Simulation summary

MgAl2ZrN4 [I-4] by derived from G0W0 with the Bethe-Salpeter equation (from r²SCAN) -> calculated absolute deviation of the optical gap from 3.9 eV 0.48 eV
BaH(NH2) [P21/m] by derived from G0W0 with the Bethe-Salpeter equation (from r²SCAN) -> calculated absolute deviation of the optical gap from 3.9 eV 0.53 eV
Ba4Se3Cl2 [R-3m] by derived from G0W0 with the Bethe-Salpeter equation (from r²SCAN) -> calculated absolute deviation of the optical gap from 3.9 eV 0.25 eV
TiP2O6 [R-3] by derived from G0W0 with the Bethe-Salpeter equation (from r²SCAN) -> calculated absolute deviation of the optical gap from 3.9 eV 0.19 eV